DFT results

Crystal & Symmetry & Functional & Result \\
\hline
Li3Mg2Ni2 & R-3m & r2SCAN meta-GGA & density ρ 3.05 g/cm^3; energy of cohesion 2.46 eV per atom; DOS at EF 0.464 per eV per atom \\
Ti10Cs3O10N5 & C2/m & r2SCAN meta-GGA & density ρ 4.99 g/cm^3; ΔE vs. competing phases 13 meV per atom; energy of cohesion 6.18 eV per atom; DOS at EF 0.35 per eV per atom \\
NiAs-type SnIr & P6_3/mmc & r2SCAN meta-GGA & density ρ 13.28 g/cm^3; ΔE vs. competing phases -19 meV per atom; energy of cohesion 5.41 eV per atom; DOS at EF 0.37 per eV per atom \\
HgAg2Ni16Fe9 & P4/mmm & r2SCAN meta-GGA & density ρ 8.24 g/cm^3; ΔE vs. competing phases 433 meV per atom; energy of cohesion 4.05 eV per atom; DOS at EF 0.75 per eV per atom \\